First-principles data

We ran r2SCAN+rVV10 on a (116)-oriented surface of In2AgAsS2 in I-4m2, tetragonal (top layer In2AgAsS2, then In2AgAsS2, from the bulk band edges) and found that its ionization potential is 5.4 eV.

We ran r2SCAN+U on a (11-20)-oriented surface of hexagonal cuprous ferrite (top layer CuFeO2, then CuFeO2, from the bulk band edges) and found that its ionization potential is 4.8 eV.